PBEsol run on tetragonal CrCuSr2O3S (space group P4/nmm), (100) surface, 5.8 Å film finished: surface energy = 0.97 J/m²
MS-PBEl run on NbCoP (space group Pnma), (100) surface, 12.1 Å film finished: density of states within about 0.2 eV of the Fermi level = 0.843 states/eV per atom
r²SCAN run on triclinic Al9Ga12Ge2P19 (space group P1), middle pair finished: shortest distance between the two Ge atoms = 5.474 Å
r²SCAN run on tetragonal Ag2PdSc3 (space group P4/mmm) finished: density of states within about 0.2 eV of the Fermi level = 0.718 states/eV per atom
r²SCAN run on orthorhombic Pd2Ca5Ge (space group Fmmm), Cu atom occupying a Pd lattice site (Cu_Pd), 1 in 8 finished: lattice constant a = 10.92 Å, lattice constant b = 10.88 Å, lattice constant c = 14.32 Å, mean distance from the doped site to its 9 nearest neighbours = 3.019 Å, change in volume per atom = 0.137 %
r²SCAN run on tetragonal BiCuBaAs (space group P4/nmm) finished: density of states within about 0.4 eV of the Fermi level = 0.517 states/eV per atom
PBEsol run on cubic PdRuLa2 (space group Fm-3m) finished: density of states within about 0.2 eV of the Fermi level = 0.605 states/eV per atom, mean Fermi velocity = 3.480 10⁵ m/s
PBEsol run on orthorhombic SnAu3La3Mg2 (space group Amm2) finished: lowest optical phonon at the zone centre (negative if imaginary) = 58.63 cm⁻¹
PBEsol run on hexagonal Zn5Pd (space group P-62m), (10-10) surface, 16.3 Å film finished: work function = 4.07 eV
PBEsol+DMFT run on tetragonal AgNiCaGe (space group P4/nmm), (100) surface, 3.9 Å film finished: largest lasting moment of a d shell in the paramagnet = 0.042 μB, largest instantaneous moment of a d shell = 0.978 μB, mass enhancement of the quasiparticles = 1.075
PBE0 run on tetragonal PtTl2Br4 (space group P4/mmm) finished: calculated band gap = 3.01 eV
PBEsol run on Y3Ag3Ga8 (space group C2/m), Lu substituting for Y (17-fold site), 1 in 6 finished: density of states within about 0.4 eV of the Fermi level = 0.289 states/eV per atom